First-principles data

Crystal; Space group; System; Functional; E_f (5 nm NP, from slabs relaxed by MLIP, not DFT) [eV/atom]
Ta₅WSb₂; P4/mmm; face: (0 0 1); r2SCAN, with faces that a learned potential relaxed and DFT didn't; 0.289